DFT results

compound & space group & system & method & remark & E$_{surf}$ [J/m2] & measured \\
\hline
B1 ScP (0 0 1) surface & - & 15.9 Å film & MACE-MPA-0 (machine-learned potential) & - & 0.9 & - \\
Ti$_2$Pt$_2$GeSi (11$\bar{2}$0) surface & R3m & 10.4 Å film & DFT-r2SCAN & - & 2.2 & - \\
PbSnSSe (11$\bar{2}$0) surface & R3m & 8.5 Å film & DFT-PBE & - & 0.2 & - \\
aluminum nitride (AlN) & Fm$\bar{3}$m & (0 0 1) slab, 4.0 Å film & DFT-r2SCAN & - & 1.5 & - \\
NbTiO4 & Cmmm & (010) surface, 6.8 Å film & MACE-MPA-0 (machine-learned potential) & - & 0.4 & - \\
TiTaAl4 & Amm2 & (010) surface, 3.9 Å film & DFT-PBE & doubtful: it includes the strain energy of another functional's geometry & 1.8 & - \\
intermetallic Ag$_2$CuSn (1 0 0) surface & Pmn2$_1$ & 6.9 Å film & DFT-r2SCAN & doubtful: it includes the strain energy of another functional's geometry & 0.7 & - \\
zinc-blende GaAs (1 1 0) surface & F$\bar{4}$3m & 10.2 Å film & MS2 & doubtful: it includes the strain energy of another functional's geometry & 0.7 & surface energy = 0.87 J/m² ((110) face, fracture energy, fracture experiments) \\